PET-OMat-S (machine-learned potential) predicts that In4P2AsSb (space group P3m1) has a heat of formation of -0.16 eV/atom.

HSE06 predicts that Al4N2PAs (space group Cm) has a heat of formation of -0.64 eV/atom.

rVV10 predicts that BiInS3 (space group Cmc21) has a heat of formation of -0.56 eV/atom.

PBEsol gives Cd2Zn3S2Se3 (space group Imm2) a heat of formation of -0.66 eV/atom.

HSE06 gives InBiSbTe (space group P-1) (remark: doubtful: it includes the strain energy of another functional's geometry) a heat of formation of -0.13 eV/atom.

r2SCAN+SOC gives ZrCdGa2 (space group P4/mmm) a heat of formation of -0.42 eV/atom.

HSE06 gives HgZn3SeTeS2 (space group Pmm2) a heat of formation of -0.67 eV/atom.

r2SCAN+D3(BJ)-ATM predicts that NaBaCaAgBr6 (space group R3) (remark: doubtful: it includes the strain energy of another functional's geometry) has a heat of formation of -2.03 eV/atom.

SCAN gives Hg4SSe3 (space group R3m) (remark: doubtful: it includes the strain energy of another functional's geometry) a heat of formation of -0.18 eV/atom.

HSE06 gives SrZn2Ga (space group R-3m) a heat of formation of -0.23 eV/atom.

PBEsol+D3(BJ) gives Li3Te2 (space group P-3m1) a heat of formation of -0.77 eV/atom.

PET-MAD-S 1.6 (machine-learned potential) predicts that HfNbCN (space group I41md) has a heat of formation of -1.27 eV/atom.

PET-OMat-S (machine-learned potential) gives Ta5Nb (space group Cmmm) a heat of formation of 0.00 eV/atom.

SevenNet-0+D3(BJ) (machine-learned potential) gives ThCdNAs (space group R-3m) a heat of formation of -1.13 eV/atom.

HSE06 gives Mg4SO3 (space group Amm2) a heat of formation of -2.28 eV/atom.

PBEsol predicts that Ta2Ni4Al3Ga3 (space group I4/mmm) has a heat of formation of -0.44 eV/atom.